First-principles data

Within DFT (r2SCAN), LaPd4As3 in P4/mmm is found to have a partial DOS of La 5d states at EF per eV and La atom of 0.52, a partial DOS of La 4f states at EF per eV and La atom of 0.090, a partial DOS of Pd 4d states at EF per eV and Pd atom of 0.38, a partial DOS of As 4s states at EF per eV and As atom of 0.054 and a partial DOS of As 4p states at EF per eV and As atom of 0.41.

Within DFT (r2SCAN), ScZrIrCu in F-43m is found to have a partial DOS of Sc 3d states at EF per eV and Sc atom of 0.52, a partial DOS of Zr 4d states at EF per eV and Zr atom of 1.11, a partial DOS of Ir 5d states at EF per eV and Ir atom of 0.43 and a partial DOS of Cu 3d states at EF per eV and Cu atom of 0.16.

Within DFT (r2SCAN), NbPd6Ga in P4/mmm is found to have a partial DOS of Nb 4d states at EF per eV and Nb atom of 0.47, a partial DOS of Pd 4d states at EF per eV and Pd atom of 0.086, a partial DOS of Ga 4s states at EF per eV and Ga atom of 0.019 and a partial DOS of Ga 4p states at EF per eV and Ga atom of 0.33.

MgZnBi in C2/m was studied in r2SCAN+rVV10, where its partial DOS of Zn 3d states at EF per eV and Zn atom equals 0.003, its partial DOS of Bi 6s states at EF per eV and Bi atom equals 0.010 and its partial DOS of Bi 6p states at EF per eV and Bi atom equals 0.21.

Within DFT (r2SCAN), Sr2PtCu3As4 in P-4m2 is found to have a partial DOS of Sr 4d states at EF per eV and Sr atom of 0.22, a partial DOS of Pt 5d states at EF per eV and Pt atom of 0.56, a partial DOS of Cu 3d states at EF per eV and Cu atom of 0.18, a partial DOS of As 4s states at EF per eV and As atom of 0.033 and a partial DOS of As 4p states at EF per eV and As atom of 0.51.

CrPdAu6 in P4/mmm was studied in DFT (r2SCAN), where its partial DOS of Cr 3d states at EF per eV and Cr atom equals 0.34, its partial DOS of Pd 4d states at EF per eV and Pd atom equals 0.20 and its partial DOS of Au 5d states at EF per eV and Au atom equals 0.11.

Within DFT (r2SCAN), AuIn3Ga3Ge2 in P-62m is found to have a partial DOS of Ge 4p states at EF per eV and Ge atom of 0.35.

Within DFT (r2SCAN), Sc2Ni6P5 in I4/mmm is found to have a partial DOS of Sc 3d states at EF per eV and Sc atom of 0.55, a partial DOS of Ni 3d states at EF per eV and Ni atom of 0.50 and a partial DOS of P 3p states at EF per eV and P atom of 0.23.